gaseous SiF3(iPr-amd)⁺, doublet, cation of: (N,N'-diisopropylacetamidinato)trifluorosilane / ωB97X-D3(BJ) / Si partial atomic charge (Hirshfeld) 0.59 e / lowest F Hirshfeld atomic charge -0.18 e / Hirshfeld charge of the most positive fluorine atom -0.17 e / Hirshfeld charge on the iPr-amd (N,N'-diisopropylacetamidinato) ligand 0.94 e / Hirshfeld spin population ρ_spin(Si) 0.02 / unpaired spin population on each fluorine from Hirshfeld analysis 0.00